First-principles data

the reaction Ru(C6H6)(chd)* → Ru(cyclo[CCHCHCHCHCH])(chd)* + H* on Ru(0001) precovered with 7.5 CO per nm², 1.59 nm² cell, chd: 1,3-cyclohexadiene / RPBE//rev-vdW-DF2 (remark: the clean surface's cell may differ in width) / TS energy shift, covered minus clean surface, gas-referenced 1.23 eV
elementary step CH3CH2OH* → CH2CH2OH* + H* on C6H6-covered Mo(110) with 1.7 preadsorbed C6H6 per nm², supercell area of 1.75 nm² / optB88-vdW//rev-vdW-DF2 (remark: the same calculation in rev-vdW-DF2 missed its lab check on clean surfaces' barriers; the clean surface's cell may differ in width) / TS energy shift, covered minus clean surface, gas-referenced 0.20 eV
the reaction Ni(EtCp)2* → Ni(EtCp)* + (EtCp)* on Ni/Si-terminated NiSi(111) precovered with 2.6 Si per nm², 1.54 nm² cell / RPBE//rev-vdW-DF2 (remark: DFT didn't follow the whole path; the clean surface's value is doubtful) / TS energy shift, covered minus clean surface, gas-referenced 0.54 eV
reaction Ta(CH3)3Cl2* + Al* → Ta(CH3)3Cl* + AlCl* on Al-terminated Al3Ta(110) precovered with 17.2 Al per nm², supercell area of 1.4 nm² / rev-vdW-DF2 (remark: this method missed its lab check on clean surfaces' barriers; a lower path, on which other bonds change too, may exist; the clean surface's value is doubtful; it binds differently on the clean surface) / TS energy shift, covered minus clean surface, gas-referenced 0.67 eV
reaction Ir(Me-amd)(CO)2* → Ir(CH3NC(CH3)NCH2)(CO)2* + H* on Ir(111) precovered with 5.6 CO per nm², 1.61 nm² cell, Me-amd: N,N'-dimethylacetamidinate / optB88-vdW//rev-vdW-DF2 (remark: the same calculation in rev-vdW-DF2 missed its lab check on clean surfaces' barriers; it binds differently on the clean surface) / TS energy shift, covered minus clean surface, gas-referenced 1.25 eV
HCOOH* decomposition to COOH* and H* on the (111) face of rhodium carrying 1.9 acetylacetonate groups per square nanometer, 1.57 nm² cell, acac: acetylacetonate / r2SCAN+rVV10//rev-vdW-DF2 (remark: the same calculation in rev-vdW-DF2 missed its lab check on clean surfaces' barriers; the slab's lower magnetic state isn't used; the clean surface's value is doubtful; the clean surface's cell may differ in width) / TS energy shift, covered minus clean surface, gas-referenced -0.19 eV